{"compound": "a-InGaZnO4 (cooling rate 3 K/ps)", "system": "O vacancy (charge +1; the missing O was bonded to 1 Ga and 2 Zn; nearest metals Ga at 1.5 Å, Zn at 2.0 Å, Zn at 2.0 Å, Ga at 2.9 Å and Ga at 3.0 Å)", "method": "HSE06 on r2SCAN geometries", "remark": "not checked against measurements; a learned potential made the glass; this form is never the stable one in HSE06", "overall ESR hyperfine broadening from In, Ga and H nuclei (standard deviation σ) [mT]": 83.2, "second-moment width √M2 of the full In, Ga and H ESR hyperfine envelope omitting the nucleus with the largest share of M2 [mT]": 18.8, "normalized participation ratio of the spin density (~170-atom cell)": 0.040}